Computed values

Compound  System  Functional  Remark  Result
oxygen vacancy (V_O) in amorphous indium gallium zinc oxide with In:Ga:Zn = 1:1:2  sample #7 (162 atoms), Fermi level at the CBM, relative to ½O<sub>2</sub>  HISS  a learned potential made the glass; not checked against measurements; corrected for the glass's own relaxation  lowest formation energy plus long-range migration barrier (charge +2) 4.85 eV
vacant O site in low-density amorphous InGaZnO<sub>4</sub> (mass density 5.53 g/cm³)  sample #7 (168 atoms), Fermi level at the CBM, relative to ½O<sub>2</sub>  HISS  a learned potential made the glass; not checked against measurements; the highest saddle's energy is only estimated  lowest formation energy plus long-range migration barrier (charge +2) 5.15 eV
H interstitial in 4:2:3 (In:Ga:Zn) amorphous In-Ga-Zn oxide  sample #3 (168 atoms), Fermi level at the CBM, relative to ½H<sub>2</sub>  HISS  a learned potential made the glass; the activation energy is too high, to judge by measurements; corrected for the glass's own relaxation  lowest formation energy plus long-range migration barrier (charge +1) 0.49 eV
interstitial H in amorphous In-Zn oxide (In:Zn = 2:1)  168-atom sample no. 6, Fermi level at the conduction band minimum, against ½H2  HISS  a learned potential made the glass; the activation energy is too high, to judge by measurements  lowest formation energy plus long-range migration barrier (charge +1) 0.15 eV
oxygen vacancy (V_O) in amorphous indium gallium zinc oxide with In:Ga:Zn = 3:1:1  sample #3 (168 atoms), Fermi level at the CBM, relative to ½O<sub>2</sub>  DD-PBE0  a learned potential made the glass; not checked against measurements; the highest saddle's energy is only estimated  lowest formation energy plus long-range migration barrier (charge +2) 3.91 eV
oxygen vacancy (V_O) in amorphous indium gallium zinc oxide with In:Ga:Zn = 2:1:3  sample #5 (162 atoms), Fermi level at the CBM, relative to ½O<sub>2</sub>  HSE06 (relaxed in HSE06)  a learned potential made the glass; not checked against measurements  lowest formation energy plus long-range migration barrier (charge +2) 3.18 eV
oxygen vacancy (V_O) in amorphous indium gallium zinc oxide with In:Ga:Zn = 3:2:1  sample #6 (174 atoms), Fermi level at the CBM, relative to ½O<sub>2</sub>  HSE06 (relaxed in HSE06)  a learned potential made the glass; not checked against measurements  lowest formation energy plus long-range migration barrier (charge +2) 3.47 eV
H interstitial in 1:4:1 (In:Ga:Zn) amorphous In-Ga-Zn oxide  sample #5 (174 atoms), Fermi level at the CBM, relative to ½H<sub>2</sub>  DD-PBE0  a learned potential made the glass; the activation energy is too high, to judge by measurements  lowest formation energy plus long-range migration barrier (charge +1) 1.09 eV
interstitial hydrogen in amorphous In<sub>2</sub>O<sub>3</sub>  sample #5 (180 atoms), Fermi level at the CBM, relative to ½H<sub>2</sub>  HSE06 (relaxed in HSE06)  a learned potential made the glass; the activation energy is too high, to judge by measurements  lowest formation energy plus long-range migration barrier (charge +1) -0.24 eV
interstitial H in amorphous In-Ga-Zn oxide (In:Ga:Zn = 2:1:1)  171-atom sample no. 5, Fermi level at the conduction band minimum, against ½H2  r2SCAN meta-GGA  a learned potential made the glass; the activation energy is too high, to judge by measurements  lowest formation energy plus long-range migration barrier (charge +1) 0.03 eV
H interstitial in amorphous In-Zn-O (In:Zn = 1:1)  sample #1 (162 atoms), Fermi level at the CBM, relative to ½H<sub>2</sub>  DD-PBE0  a learned potential made the glass; the activation energy is too high, to judge by measurements  lowest formation energy plus long-range migration barrier (charge +1) 0.27 eV
H interstitial in amorphous Ga-Zn-O (Ga:Zn = 2:1)  sample #8 (168 atoms), Fermi level at the CBM, relative to ½H<sub>2</sub>  DD-PBE0  a learned potential made the glass; the activation energy is too high, to judge by measurements  lowest formation energy plus long-range migration barrier (charge +1) 1.77 eV
interstitial H in amorphous In-Ga-Zn oxide (In:Ga:Zn = 1:2:1)  171-atom sample no. 4, Fermi level at the conduction band minimum, against ½H2  DD-PBE0  a learned potential made the glass; the activation energy is too high, to judge by measurements  lowest formation energy plus long-range migration barrier (charge +1) 0.81 eV
interstitial H in amorphous In-Ga oxide (In:Ga = 1:2)  mean over samples, Fermi level at the conduction band minimum, against ½H2  HSE06 (relaxed in HSE06)  a learned potential made the glass; the activation energy is too high, to judge by measurements  lowest formation energy plus long-range migration barrier (charge +1) 0.59 eV
oxygen vacancy in amorphous Ga–Zn–O (Ga:Zn = 1:5)  sample #1 (150 atoms), Fermi level at the CBM, relative to ½O<sub>2</sub>  r2SCAN meta-GGA  a learned potential made the glass; not checked against measurements  lowest formation energy plus long-range migration barrier (charge +2) 3.79 eV
oxygen vacancy (V_O) in amorphous indium gallium zinc oxide with In:Ga:Zn = 1:1:4  sample #2 (156 atoms), Fermi level at the CBM, relative to ½O<sub>2</sub>  DD-PBE0  a learned potential made the glass; not checked against measurements; corrected for the glass's own relaxation  lowest formation energy plus long-range migration barrier (charge +2) 4.34 eV
oxygen vacancy (V_O) in amorphous indium gallium zinc oxide with In:Ga:Zn = 10:1:1  sample #2 (177 atoms), Fermi level at the CBM, relative to ½O<sub>2</sub>  DD-PBE0  a learned potential made the glass; not checked against measurements; the highest saddle's energy is only estimated  lowest formation energy plus long-range migration barrier (charge +2) 3.02 eV
an O vacancy in amorphous In-Ga oxide (In:Ga = 1:5)  180-atom sample no. 7, Fermi level at the conduction band minimum, against ½O2  r2SCAN meta-GGA  a learned potential made the glass; not checked against measurements  lowest formation energy plus long-range migration barrier (charge +2) 4.00 eV
H interstitial in amorphous In-Zn-O (In:Zn = 1:2)  sample #4 (156 atoms), Fermi level at the CBM, relative to ½H<sub>2</sub>  HSE06 (relaxed in HSE06)  a learned potential made the glass; the activation energy is too high, to judge by measurements  lowest formation energy plus long-range migration barrier (charge +1) -0.03 eV
H interstitial in 2:1:2 (In:Ga:Zn) amorphous In-Ga-Zn oxide  sample #4 (161 atoms), Fermi level at the CBM, relative to ½H<sub>2</sub>  HSE06 hybrid DFT  a learned potential made the glass; the activation energy is too high, to judge by measurements; corrected for the glass's own relaxation  lowest formation energy plus long-range migration barrier (charge +1) -0.17 eV
interstitial H in amorphous In-Ga-Zn oxide (In:Ga:Zn = 5:1:3)  168-atom sample no. 1, Fermi level at the conduction band minimum, against ½H2  HSE06 hybrid DFT  a learned potential made the glass; the activation energy is too high, to judge by measurements  lowest formation energy plus long-range migration barrier (charge +1) -0.01 eV
oxygen vacancy in amorphous Ga–Zn–O (Ga:Zn = 1:1)  sample #2 (162 atoms), Fermi level at the CBM, relative to ½O<sub>2</sub>  HISS  a learned potential made the glass; not checked against measurements; corrected for the glass's own relaxation  lowest formation energy plus long-range migration barrier (charge +2) 5.69 eV
oxygen vacancy in amorphous In–Ga–O (In:Ga = 1:1)  sample #1 (180 atoms), Fermi level at the CBM, relative to ½O<sub>2</sub>  DD-PBE0  a learned potential made the glass; not checked against measurements  lowest formation energy plus long-range migration barrier (charge +2) 3.88 eV
H interstitial in amorphous In-Ga-O (In:Ga = 2:1)  sample #1 (180 atoms), Fermi level at the CBM, relative to ½H<sub>2</sub>  HSE06 hybrid DFT  a learned potential made the glass; the activation energy is too high, to judge by measurements  lowest formation energy plus long-range migration barrier (charge +1) 0.00 eV
oxygen vacancy in amorphous In–Zn–O (In:Zn = 1:5)  sample #6 (150 atoms), Fermi level at the CBM, relative to ½O<sub>2</sub>  HSE06 hybrid DFT  a learned potential made the glass; not checked against measurements  lowest formation energy plus long-range migration barrier (charge +2) 3.08 eV
oxygen vacancy (V_O) in amorphous indium gallium zinc oxide with In:Ga:Zn = 1:3:6  sample #5 (154 atoms), Fermi level at the CBM, relative to ½O<sub>2</sub>  HSE06 hybrid DFT  a learned potential made the glass; not checked against measurements  lowest formation energy plus long-range migration barrier (charge +2) 4.11 eV
an O vacancy in amorphous In-Ga oxide (In:Ga = 3:1)  180-atom sample no. 5, Fermi level at the conduction band minimum, against ½O2  DD-PBE0  a learned potential made the glass; not checked against measurements; corrected for the glass's own relaxation  lowest formation energy plus long-range migration barrier (charge +2) 3.21 eV
interstitial H in amorphous In-Zn oxide (In:Zn = 1:3)  153-atom sample no. 1, Fermi level at the conduction band minimum, against ½H2  r2SCAN meta-GGA  a learned potential made the glass; the activation energy is too high, to judge by measurements  lowest formation energy plus long-range migration barrier (charge +1) -0.16 eV
vacant O site in amorphous Ga<sub>2</sub>O<sub>3</sub>  sample #1 (180 atoms), Fermi level at the CBM, relative to ½O<sub>2</sub>  HSE06 hybrid DFT  a learned potential made the glass; not checked against measurements; the highest saddle's energy is only estimated  lowest formation energy plus long-range migration barrier (charge +2) 5.66 eV
an O vacancy in amorphous In-Ga-Zn oxide (In:Ga:Zn = 5:1:6)  162-atom sample no. 6, Fermi level at the conduction band minimum, against ½O2  DD-PBE0  a learned potential made the glass; not checked against measurements  lowest formation energy plus long-range migration barrier (charge +2) 3.67 eV
interstitial H in amorphous In-Ga-Zn oxide (In:Ga:Zn = 4:1:1)  174-atom sample no. 1, Fermi level at the conduction band minimum, against ½H2  HSE06 hybrid DFT  a learned potential made the glass; the activation energy is too high, to judge by measurements  lowest formation energy plus long-range migration barrier (charge +1) 0.03 eV
interstitial H in amorphous In-Ga-Zn oxide (In:Ga:Zn = 1:3:2)  168-atom sample no. 1, Fermi level at the conduction band minimum, against ½H2  HISS  a learned potential made the glass; the activation energy is too high, to judge by measurements; the highest saddle's energy is only estimated  lowest formation energy plus long-range migration barrier (charge +1) 1.08 eV